Crystal & Functional & Energy referenced to the starting point [eV] \\
\hline
Si: silicon with 1 C and 4 O added, structure c5a92f & PBEsol & -0.56 \\